Within PW6B95-D3(BJ)//ωB97X-D3(BJ) (ωB97X-V for some structures), the gas-phase oxidative addition Ru(C6H6) + H2O → RuH(C6H6)(OH) (remark: the same calculation in ωB97M-V missed its lab check on transition metals' reaction enthalpies) is found to have a reaction enthalpy at 298 K of -141.6 kJ/mol.
Within r2SCAN meta-GGA, the Pt_Si–C_i complex in c-Si (charge +1, Cs symmetry, local vibrational mode: the 2nd highest of 2) is found to have a share of the mode's kinetic energy (on the defect's C) of 0.72, a share of the mode's kinetic energy (on a Si 1.84 Å from the defect's C) of 0.16, a share of the mode's kinetic energy (on a Si 1.81 Å from the defect's C) of 0.12 and an angle of the motion from a ⟨100⟩ direction (for the defect's C) of 13 degrees.
Within PW6B95-D3(BJ)//ωB97X-D3(BJ), the product complex of the gas-phase ligand exchange MoOF4 + AlH(CH3)2 → MoH(O)F3 + Al(CH3)2F (singlet) (remark: not checked against measurements) is found to have an enthalpy at 298 K relative to the separated reactants of -207.6 kJ/mol.
Within rev-vdW-DF2, SiHMe3 adsorbed on TiN(111), with a full layer of O in the places of the next N (undissociated, 1.08 molecules/nm²) (remark: not checked against measurements; an idealized termination) is found to have an adsorption energy (negative if bound) of -0.31 eV.